Computed values

scalar-relativistic r2SCAN run on Nb–Hg pair (neutral atoms, isolated), lowest electronic state found, unrestricted calculation finished: ⟨S²⟩ at 2.4 Å = 8.76, ⟨S²⟩ at 2.6 Å = 8.76, ⟨S²⟩ at 2.8 Å = 8.76
LAK run on orthorhombic Zr2Ga3 in Fdd2, after r2SCAN structural relaxation, unit cell with c < a < b finished: average carrier speed at the Fermi level = 4.52 ×10⁵ m/s
r2SCAN on HSE06 geometries run on h-BN in P63/mmc, vacancy of N next to interstitial H, at the measured lattice, charge -1, spin 1/2, about Cs symmetry, nucleus: B with 3 N at 1.42 to 1.43 Å, 2.39 Å from the atom with the most spin (remark: in a test radical the isotropic part was over 25% off the all-electron value) finished: isotropic hyperfine parameter a for ¹¹B = 8.73 MHz, b(¹¹B) (A∥ = a + 2b) = 3.47 MHz
rev-vdW-DF2//r2SCAN+rVV10 run on Mo(110), with half a layer of O in threefold hollows (2×1), etch step *Mo + *OH + HCl(g) → *Mo-Cl + H2O(g) (HCl turning OH into H2O; once the site has reacted with 1 HCl), 1.12 nm² slab cell (remark: not checked against measurements) finished: binding energy of the reactant on the surface before reaction (negative if bound) = -0.44 eV, net reaction energy including product desorption, relative to the separated reactants = -0.30 eV, minimum ΔE_rxn over the sites sampled (separated reactants → separated products) = -0.54 eV, E(adsorbed products) − E(separated reactants) = -1.00 eV
CCSD(T)//ωB97X-D3(BJ) run on gaseous BH2(OtBu), name: (tert-butoxy)borane (remark: not checked against measurements) finished: vertical ionisation energy (VIE) = 10.72 eV, first adiabatic ionization energy = 9.94 eV
r2SCAN+rVV10 run on unsupported 8-cation-layer (100) slab cleaved from ferroelectric o-Hf0.5Zr0.5O2 (Pca21), polar axis ∥ c, alternating Hf/Zr planes, relaxed in-plane cell, as-cut areas, clean, +/− faces from as-cut P (remark: not checked against measurements; the film left that phase as it relaxed, and what it became depends on the search) finished: lower principal in-plane strain from the bulk's lattice (positive if tensile) = -5.54 %, higher principal in-plane strain from the bulk's lattice (positive if tensile) = 7.18 %, energy gained by relaxing the in-plane lattice = 70.7 meV per cation
DFT-r2SCAN run on amorphous InGaZnO4 (cooled at 3 K/ps), In atom (bonded to 5 O; 3.94 Å from the defect) at interstitial H (charge +1; as a hydroxyl; nearest metals Zn at 2.4 Å, Zn at 2.4 Å, In at 2.5 Å, Ga at 2.6 Å and Ga at 2.9 Å) (remark: such values missed their lab check, which had only other elements; a learned potential made the glass; includes a lasting rearrangement of the glass) finished: QCC C_Q for In-115 = -147 MHz, EFG tensor asymmetry = 0.54
DFT-r2SCAN run on oxygen vacancy with 2 incorporated hydrogen atoms near the interface of amorphous HfO2 on amorphous InGa3Zn2O8, a-HfO2 side of interface 1, d = 5.8 Å (remark: one site in one model; a lower structure may be missing; the passivant doesn't stay bonded at the defect; not checked against measurements) finished: binding energy (positive if bound) relative to 2 separate atoms of interstitial H 3.8 Å into the amorphous HfO2, Fermi level at the VBM of amorphous InGa3Zn2O8 = -0.58 eV, energy gained by binding 2 separate interstitial H atoms from 3.8 Å into a-HfO2 (positive if bound), EF at the middle of the a-InGa3Zn2O8 band gap = -0.58 eV, binding energy, positive = bound, referenced to 2 separate H interstitial atoms 3.8 Å into the amorphous HfO2, at EF = EC(a-InGa3Zn2O8) = -0.58 eV
HSE06 ΔSCF on r2SCAN+rVV10 geometries run on a-SiO2 with OH coverage of 4.1 nm⁻², surface O atom (bonded to Si, and to Si of the adsorbate; 0.3 Å below the adsorbate-free surface's top heavy atom; one of 2 alike) beside the adsorbed product of the step O-H* + O-Si(nPr)Cl2* → (O)2Si(nPr)Cl* + HCl (earlier: Si(nPr)Cl3 binds at O-H and loses Cl as HCl), areal coverage of 0.69 per square nanometer (remark: its lab check passed, but had no case like this; one small patch, and a learned potential made the glass; the surface is metastable, as it has a lower form; the product may have lower forms) finished: O 1s binding energy (referenced to the vacuum level of the adsorbate-free surface, calibrated to one measured line) = 538.25 eV, ΔBE(O 1s) vs. the substrate peak = 0.08 eV
rev-vdW-DF2//r2SCAN+rVV10 run on Ge(111), with one Cl on each top Ge atom, etch step (*Ge)3GeCl + NH3(g) → (*Ge)3Ge(NH2) + HCl(g) (NH3 replacing Cl), 1.25 nm² cell (remark: not checked against measurements; other bonds change too) finished: energy of the separated products relative to the separated reactants = 0.59 eV, final-state energy relative to the separated reactants (products still adsorbed) = 0.32 eV, desorption energy of the gas-phase product = 0.27 eV
r2SCAN molecular dynamics run on bare Si(100)-p(2×2) surface with asymmetric dimers, one impact of a neutral 25 eV Ar atom, incident along the normal, on a line that passes 1.31 Å from Si 0.7 Å below the top and 0.90 Å from Si 1.4 Å below the top, slab at 0 K, depths below the host's highest atom, negative above it (remark: one trajectory, not a mean) finished: PE gain (t = 393 fs) = 10.42 eV
LC-ωPBE-D3(BJ)/SMD//B3LYP-D4 run on HF attack on the [BF(OH)2-OH]⁻ ion in water with cleavage of its B-O bond, reactants plus 3 explicit H2O, etchant conc. 1 M, dissociative mechanism (remark: this method missed its lab check; the change with temperature is unreliable) finished: log10 of the per-bond transition state theory rate in s⁻¹ at 80 °C in 1 M etchant = 6.1
r2SCAN+rVV10//rev-vdW-DF2 run on cyclo[C(CHCH2)CHCHCHCH] adsorbed on Si-terminated IrSi(011) (axes b < a < c) (remark: the same calculation in rev-vdW-DF2 missed its lab check) finished: energy of formation from CH4(g) and H2(g) = 7.41 eV
DFT-r2SCAN run on amorphous 1:1:2 indium-gallium-zinc oxide, Zn atom (bonded to 6 O; 3.91 Å from the defect) at an O vacancy holding one H (charge -1; as H on metal; the missing O was bonded to 1 In and 2 Zn; nearest metals Zn at 1.6 Å, Zn at 1.9 Å, In at 2.0 Å, Zn at 3.0 Å and Zn at 3.1 Å) (remark: not checked against measurements; a learned potential made the glass; it may ionize in a larger cell; metals trap two of the electrons, and in HSE06 such forms are almost never as stable as charge +1; without the cell's charged background, about 0.2 eV higher per unit of positive charge; with the core hole its sign may differ) finished: initial-state Zn 1s core-level binding energy shift relative to the Zn average in the defect-free film = -0.49 eV, initial-state Zn 1s core-level shift (CLS) from the same atom's binding energy in the pristine structure = 0.02 eV
DFT-r2SCAN run on O segregant at the coincidence interface between Cu(111) and β-Si3N4(0001), solute at its lowest-energy site, one per 0.50 nm², with Si3N4 strained -0.3% and -0.3% to fit a 9:1 surface-cell match at 0° rotation (remark: an idealized interface, with no sites tried inside the Si3N4) finished: solute-to-nearest-Si distance for the O solute = 1.62 Å, solute-to-nearest-Cu distance for the O solute = 1.92 Å, Bader charge of the oxygen solute = -1.46 e, atomic magnetic moment of the O solute, Hirshfeld partitioning = 0.00 μ_B, Voronoi atomic volume of segregated O = 10.5 Å³
DFT-PBEsol run on hexagonal WRh3 in P6_3/mmc, r2SCAN-relaxed structure finished: ballistic-limit conductance per cross-sectional area, current crossing the (0001) plane = 0.781 ×10¹⁵ S/m², ballistic-limit conductance per cross-sectional area, current crossing the (10-10) plane = 0.647 ×10¹⁵ S/m², ballistic-limit conductance per cross-sectional area, current crossing the (11-20) plane = 0.642 ×10¹⁵ S/m², ballistic-limit conductance per cross-sectional area, current crossing the (10-11) plane = 0.796 ×10¹⁵ S/m²
HSE06 on r2SCAN geometries run on amorphous In-Zn oxide (In:Zn = 1:1), In atom (bonded to 5 O; 3.10 Å from the defect) at interstitial H (charge -1; as H on metal; nearest metals Zn at 1.8 Å, In at 1.9 Å, Zn at 2.0 Å, Zn at 3.0 Å and In at 3.1 Å) (remark: such values missed their lab check, which had only other elements; a learned potential made the glass; it may ionize in a larger cell; usually not the lowest form at this charge; the sign means little, as η is near 1) finished: QCC C_Q for In-115 = -192 MHz
DFT (LDA) run on Ga,Nb-codoped polar orthorhombic ZrO2 (Pca2₁) with 6.25% Ga and 6.25% Nb on the cation sites, stress-free, one Zr28Ga2Nb2O64 SQS, most favourable unconstrained ferroelectric reversal path identified in a cell of 32 f.u. (remark: not checked against measurements) finished: barrier height for polarization switching = 17.0 meV per formula unit
r2SCAN-D4//ωB97X-D3(BJ) run on TaF5 + CH3OH → Ta(CH3O)F4 + HF (gas-phase protonolysis) (remark: the same calculation in ωB97M-V missed its lab check on activation energies; the saddle lies below the separated products) finished: ΔH‡(298 K) relative to separated reactants on the singlet surface = -17.2 kJ mol⁻¹
rev-vdW-DF2 run on the reaction CH3C(C)C(C)CH* + O* → CH2C(C)C(C)CH* + OH* on Ru(10-11) (remark: not checked against measurements) finished: reaction energy at infinite separation of the adsorbed species = 0.34 eV
DFT-PBEsol run on isolated surface vacancy on fcc-Al(311), larger supercell (132 sites), unreconstructed surface (remark: not checked against measurements) finished: energy of formation relative to the bulk = 0.28 eV
LAK on r2SCAN geometries run on amorphous 2:1:2 indium-gallium-zinc oxide, O atom (bonded to 1 In and 2 Ga; 2.96 Å from the defect) at an O vacancy holding one H (charge -1; as H on metal; the missing O was bonded to 1 In, 1 Ga and 1 Zn; nearest metals Ga at 1.9 Å, Zn at 1.9 Å, In at 2.2 Å, In at 3.5 Å and Ga at 3.5 Å) (remark: such values missed their lab check; a learned potential made the glass; it may ionize in a larger cell; metals trap two of the electrons, and in HSE06 such forms are almost never as stable as charge +1) finished: ¹⁷O quadrupolar coupling constant C_Q = -3.27 MHz
r2SCAN + Landauer transport run on fcc Ir Σ7(321)[-111] symmetric tilt GB with Mn solute, occupying Ir lattice sites, 1.21 solutes per nm² (remark: this method missed its lab check on pure metals' clean boundaries; what a magnetic solute adds depends strongly on the functional; may not be converged) finished: spin-up RA product = 1.60 fΩ m², spin-down RA product = 1.62 fΩ m²
scalar-relativistic CCSD(T) run on Sr–Cs pair (neutral atoms, isolated), head-on approach along the lowest potential curve found, at the stated c.m. energy (remark: not checked against measurements) finished: distance of closest approach r0 at E = 1 eV = 3.272 Å, distance of closest approach r0 at E = 3 eV = 2.611 Å, distance of closest approach r0 at E = 10 eV = 2.086 Å, distance of closest approach r0 at E = 30 eV = 1.690 Å, distance of closest approach r0 at E = 100 eV = 1.303 Å, distance of closest approach r0 at E = 300 eV = 0.981 Å
PBEsol ΔSCF on r2SCAN geometries run on wurtzite AlN in P63mc, Ag on Al's site, charge -2, atom: N with 3 Al at 1.80 to 1.81 Å and 1 Ag at 2.24 Å, 2.2 Å from the defect (remark: such values missed their lab check) finished: N 1s core-level shift (CLS) referenced to the ideal bulk crystal = -1.93 eV
DFT-PBEsol run on S at a Ru site of the [-111] Σ7 (321) symmetric tilt grain boundary in RuAl with the CsCl structure, solute concentration at the boundary of 1 atom/1.00 nm² (remark: not checked against measurements) finished: Rice-Wang strengthening energy per solute atom (positive = strengthening, negative = embrittling), solute left at its as-cleaved site = -1.58 eV
RPBE-D3//r2SCAN+rVV10 run on (1,5-cyclooctadiene)dimethylplatinum adsorbed on hydroxylated α-Al2O3(0001), with 15.3 bridging OH per nm², coverage 0.73 × 10¹⁴ cm⁻², molecular state (remark: not checked against measurements) finished: E_ads (negative for stable adsorption) = -0.99 eV
HSE06 (partly with r2SCAN force constants) + T-matrix and Boltzmann transport run on β-gallium oxide in C2/m, substitutional Ni on the Ga site (Ni_Ga), octahedral Ga site, charge -1, 2 unpaired electrons, no free-carrier scattering, 1e20 defects/cm³, averaged over directions (remark: the same calculation in r2SCAN missed its lab check on dopants that give free carriers; the defect's scattering is probably a little low; leaves out scattering by the defect's spin or reorientation) finished: phonon thermal conductivity at room temperature with defect-induced force-constant changes but no mass difference = 15.9 W/(m·K)
transition-state theory on HSE06-D3(BJ)//r2SCAN+rVV10 run on amorphous HfO2 with 6.7×10¹⁴ OH/cm², tetrakis(dimethylamido)hafnium adsorbed on a full inhibitor layer of iodoethane (bound by EtI → C2H5* + I*; 1.7 per nm²), less one molecule per cell,, in-plane cell area 1.19 nm² (remark: not checked against measurements; one patch of a glass that a learned potential made; with estimated vibrations) finished: Arrhenius desorption activation energy of the intact molecule at 250 °C = 1.65 eV, decadic logarithm of the molecular desorption rate constant in s⁻¹ at 150 °C = 3.1, decadic logarithm of the molecular desorption rate constant in s⁻¹ at 250 °C = 6.8, decadic logarithm of the molecular desorption rate constant in s⁻¹ at 350 °C = 9.4
scalar-relativistic r2SCAN run on Na–Br pair (neutral atoms, isolated), lowest electronic state found, relative to the separated-atom limit (remark: not checked against measurements) finished: interatomic potential at 1.8 Å = 0.086 eV, interatomic potential at 2 Å = -2.337 eV
transition-state theory on optB88-vdW//r2SCAN+rVV10 (no better than guessing on published processes) run on TiN(111) bearing a full monolayer of O on the next N sites, one third of them capped with H, vs. amorphous SiO2 at 4.1 OH/nm², initial uptake of tetrakis(dimethylamido)molybdenum with no inhibitor, precursor pressure of 10 Pa (remark: r2SCAN+rVV10 missed its lab check on sticking probabilities; first steps on ideal surfaces, not a film's selectivity; one patch of a glass that a learned potential made; the slab has a lower form; this approach missed its lab check on selectivity; uptake on SiO2 may be too high; uptake on oxidised TiN is rough) finished: orders of magnitude in uptake-rate ratio, oxidized TiN over SiO2, at 150 °C = 0.0, orders of magnitude in uptake-rate ratio, oxidized TiN over SiO2, at 250 °C = 0.0, orders of magnitude in uptake-rate ratio, oxidized TiN over SiO2, at 350 °C = 0.0
PBE0-D3(BJ) run on the gas-phase reaction InH2(OiPr) → InH2(OH) + propene finished: magnitude of the imaginary frequency at the transition state = 1542 1/cm, d(C-H) of the breaking bond in the transition state = 1.529 Å, d(O-C) of the breaking bond in the transition state = 1.720 Å, O-H distance of the forming bond at the TS = 1.146 Å